Calculated properties

Task: estimate the PBE result for an indium atom occupying a molybdenum lattice site in 2H-MoTe2 [P6_3/mmc] (12.5% In) (remark: doubtful).
Answer: total spin magnetic moment of the cell 0.000 Bohr magnetons and maximum local spin moment 0.000 Bohr magnetons

Q: What does HSE06 give for a neutral S-on-Mo antisite in WMoS2Se2 [P3m1] (24-atom cell) (remark: doubtful)?
A: The total spin magnetic moment of the cell is 0.500 Bohr magnetons and the maximum local spin moment is 0.104 Bohr magnetons.